Simulation summary

(10-10) TiTaC2 surface (R-3m), 4.5 Å film / DFT-PBEsol / mean distance to the nearest neighbour 2.028 Å / distance between the film's outermost nuclei 3.402 Å / shortest distance between two atoms 1.996 Å
(001) ZnBi surface (Pbca), 4.2 Å film / DFT-PBE / mean distance to the nearest neighbour 2.650 Å / distance between the film's outermost nuclei 2.368 Å / shortest distance between two atoms 2.608 Å
TiSnPtSe6 (Cm), two-dimensional crystal, 2 layers / PBE+D3(BJ) / mean distance to the nearest neighbour 2.547 Å / height between the outermost atoms 9.102 Å / mean spacing of the layers 5.810 Å
(111) CoPd3 surface (Pm-3m), 4.5 Å film / DFT-PBE / mean distance to the nearest neighbour 2.579 Å / distance between the film's outermost nuclei 2.279 Å / shortest distance between two atoms 2.579 Å
(11-20) AuCrO2 surface (R-3m), 9.1 Å film / DFT-PBE / mean distance to the nearest neighbour 1.985 Å / distance between the film's outermost nuclei 7.489 Å / shortest distance between two atoms 1.899 Å
(11-20) Cd2Zn3S3Te2 surface (R3m), 4.1 Å film / DFT-PBEsol / mean distance to the nearest neighbour 2.353 Å / distance between the film's outermost nuclei 3.191 Å / shortest distance between two atoms 2.239 Å
(110) rock-salt ScN surface (Fm-3m), 12.7 Å film / DFT-PBEsol / mean distance to the nearest neighbour 2.136 Å / distance between the film's outermost nuclei 10.85 Å / shortest distance between two atoms 2.091 Å
(11-20) ZrTi3N4 surface (R-3m), 6.1 Å film / DFT-PBE / mean distance to the nearest neighbour 2.022 Å / distance between the film's outermost nuclei 4.691 Å / shortest distance between two atoms 1.952 Å
(100) CaZn2Ge2 surface (P4/nmm), 6.3 Å film / DFT-PBEsol / mean distance to the nearest neighbour 2.629 Å / distance between the film's outermost nuclei 4.657 Å / shortest distance between two atoms 2.454 Å
Si3GeC2O4 (C2), two-dimensional crystal, 2 layers / r2SCAN+D3(BJ) / mean distance to the nearest neighbour 1.717 Å / height between the outermost atoms 10.02 Å / mean spacing of the layers 6.134 Å
(100) HfTiO4 surface (Pmma), 3.9 Å film / DFT-PBE / mean distance to the nearest neighbour 1.910 Å / distance between the film's outermost nuclei 2.446 Å / shortest distance between two atoms 1.782 Å
damiaoite (PtIn2), (111) face, 11.2 Å film / DFT-PBE / mean distance to the nearest neighbour 2.783 Å / distance between the film's outermost nuclei 9.172 Å / shortest distance between two atoms 2.780 Å
Pb4SnTe5 (R-3m), (11-20) surface, 9.1 Å film / DFT (r2SCAN) / mean distance to the nearest neighbour 3.037 Å / distance between the film's outermost nuclei 7.183 Å / shortest distance between two atoms 2.962 Å
(110) MgHgS2 surface (P4/mmm), 13.6 Å film / DFT-PBE / mean distance to the nearest neighbour 2.651 Å / distance between the film's outermost nuclei 11.25 Å / shortest distance between two atoms 2.516 Å
SnGe4STe4 (R3m), (11-20) surface, 4.2 Å film / DFT-PBE / mean distance to the nearest neighbour 2.713 Å / distance between the film's outermost nuclei 2.283 Å / shortest distance between two atoms 2.445 Å
(11-20) Cd2SSe surface (P3m1), 8.6 Å film / DFT-PBE / mean distance to the nearest neighbour 2.539 Å / distance between the film's outermost nuclei 7.018 Å / shortest distance between two atoms 2.475 Å